{"compound": "Hf4TaNbC6", "space_group": "C2/m", "method": "WC", "remark": "doubtful: it includes the strain energy of another functional's geometry", "ΔE_f [eV atom⁻¹]": -0.91}
{"compound": "Mg2NbRh4In", "space_group": "P4/mmm", "method": "PET-OMat-S (machine-learned potential)", "ΔE_f [eV atom⁻¹]": -0.54}
{"compound": "gallium monoarsenide", "space_group": "P42/mnm", "method": "hybrid DFT (HSE06)", "remark": "doubtful: it includes the strain energy of another functional's geometry", "ΔE_f [eV atom⁻¹]": -0.39, "expt.": "GaAs (F-43m): formation enthalpy -71 kJ/mol (298 K)"}
{"compound": "CsSbF6", "space_group": "Fm-3m", "method": "DFT (PBEsol)", "ΔE_f [eV atom⁻¹]": -2.60}
{"compound": "PbGeSi3", "space_group": "R3m", "method": "DFT (PBEsol)", "ΔE_f [eV atom⁻¹]": 0.25}
{"compound": "ScTiV2P2", "space_group": "I4mm", "method": "r²SCAN+SOC", "ΔE_f [eV atom⁻¹]": -1.17}
{"compound": "GaAlNP", "space_group": "P3m1", "method": "r²SCAN+rVV10", "remark": "doubtful: it includes the strain energy of another functional's geometry", "ΔE_f [eV atom⁻¹]": -0.66}
{"compound": "MgCuZn", "space_group": "I4mm", "method": "DFT (r2SCAN)", "ΔE_f [eV atom⁻¹]": -0.09}